Calculated properties

PBEsol (partly with r²SCAN force constants) + T-matrix and Boltzmann transport predicts that a molybdenum-for-silicon substitution in 4H-carborundum (1×10²⁰ cm⁻³ defects of charge +2 on quasi-cubic Si sites of the 4H lattice, ignoring scattering by free carriers) (remark: the same calculation in r2SCAN missed its lab check on dopants that give free carriers; the defect's scattering is probably a little low; from a small supercell, whose images affect the defect strongly) has a phonon thermal conductivity normal to the c-axis at 300 K of 161 W/(m K) and a phonon thermal conductivity parallel to the c-axis at T = 300 K of 142 W/(m K).
r²SCAN + T-matrix and Boltzmann transport predicts that a gadolinium-for-aluminum substitution in aluminium nitride (N_defect = 1E+20 cm-3, zero defect charge) (remark: this method missed its lab check) has a phonon thermal conductivity normal to the c-axis at 300 K of 112 W/(m K) and a phonon thermal conductivity parallel to the c-axis at T = 300 K of 116 W/(m K).